DFT results

* β-gallium(II) telluride, substitutional iron on the tellurium site, 1 out of 16: r²SCAN+D3(BJ) unit cell dimension a 4.047 Å, c-axis lattice parameter 16.57 Å, avg. dopant–NN distance (3 neighbors) 2.564 Å, volumetric strain based on volume per atom -3.548 %
* ordered Cd₀.₂₅Zn₀.₇₅Te (P1), substitutional mercury on the cadmium site, 1 out of 4: evGW0@r²SCAN calculated largest Eg near the Fermi energy 1.958 eV, calculated electronic gap between occupied and empty levels 1.958 eV
* V2MoNi (P4/mmm): HSE06 hybrid DFT density of states within about 0.4 eV of the Fermi energy 0.800 states/eV per atom
* BaAuGe2 (Cmcm), (001) surface, 6.7 Å film: GGA-PBEsol surface energy γ 0.9 J/m²
* delafossite YCuO2 (R-3m), Si substituting for O, 3.12% Si: GGA-PBEsol (remark: doubtful) calculated largest Eg near the Fermi energy 0.979 eV; vs experiment: undoped YCuO2 (phase not stated): optical gap 3.5 eV
* Ge₄TaZr₅ (P4/m), substitutional silicon on the germanium site, 1 out of 12: r2SCAN meta-GGA substitutional energy -0.1 eV
* ordered Hf₀.₅Zr₀.₅N (P-6m2), substitutional tantalum on the zirconium site, 1 out of 9: GGA-PBEsol substitutional energy 1.3 eV
* Nb6MoRu (Pm-3), Ti substituting for Nb, 1 in 24: r²SCAN+SOC density of states within about 0.4 eV of the Fermi energy 0.966 states/eV per atom
* NbCu2 (P6/mmm), (11-20) surface, 10.6 Å film: HSE06 hybrid DFT density of states within about 0.2 eV of the Fermi energy 0.573 states/eV per atom
* 1T-titanium(IV) sulfide, substitutional silicon on the titanium site, 1 out of 9: PET-MAD-S 1.6 (machine-learned potential) (remark: doubtful: it includes the strain energy of another functional's geometry) substitutional energy 3.0 eV
* AgAl₂Y (C2/m), neutral vacancy on the yttrium sublattice (16-fold site), vs. pure elements, 36 atoms/cell: rev-vdW-DF2 (remark: doubtful: it includes the strain energy of another functional's geometry) E_f 2.8 eV
* K2NaNbO4 (I-4): DD-r²SCANH calculated largest Eg near the Fermi energy 7.690 eV, calculated electronic gap between occupied and empty levels 7.690 eV
* (100) B₂Ti₂W surface (P4/mbm), 6.0 Å thick film: r2SCAN meta-GGA WF 3.9 eV
* Ag₅InSn (P4/mmm), neutral vacancy on the tin sublattice, vs. pure elements, 28 atoms/cell: r2SCAN meta-GGA (remark: doubtful) E_f 0.9 eV
* (100) AlBaGaTe₄ surface (P4/nbm), 16.8 Å thick film: r2SCAN meta-GGA surface energy γ 0.2 J/m²
* (100) Cu₅Pd surface (Cmmm), 5.5 Å thick film: r2SCAN meta-GGA WF 4.7 eV
* Au₃Ni₃Te₈ (R-3m), substitutional bismuth on the gold site (6-fold site), 1 out of 6: GGA-PBEsol substitutional energy 0.5 eV
* (110) BaBiHgNa surface (F-43m), 5.7 Å thick film: r2SCAN meta-GGA calculated Eg 1.0 eV
* ScPt2Sn (P63/mmc), neutral Pt interstitial, 32-atom cell, from the pure elements: MACE-MPA-0 (machine-learned potential) E_f -0.3 eV
* Bi2Te2Se (Cm): r²SCAN+D3(BJ) calculated Eg 0.5 eV; vs experiment: Bi2Te2Se (R-3m): band gap 0.3 eV
* (100) B₂Ba₂CoO₆ surface (C2/m), 4.2 Å thick film: r2SCAN meta-GGA (remark: not the ground state) ionisation energy 3.0 eV
* FePt4Pd (P4/mmm), (110) surface, 3.9 Å film: HISS calculated Eg 0.0 eV
* O₆Sb₂U (C2/m), two-dimensional (2D) nanosheet, 1 layer thick: r²SCAN+D3(BJ) ionisation energy 6.6 eV
* (10-10) Ni₃Pd surface (R-3m), 5.9 Å thick film: SOGGA density of states within about 0.2 eV of the Fermi energy 1.728 states/eV per atom, near-EF spin polarization -74.80 %, largest on-site spin moment 0.827 μB